DFT results

1. Ag₅Cu₄ (I4/mmm, tetragonal): DFT (PBEsol) (remark: without LO-TO splitting) maximum zone-center phonon frequency (no LO-TO splitting) 234 cm^-1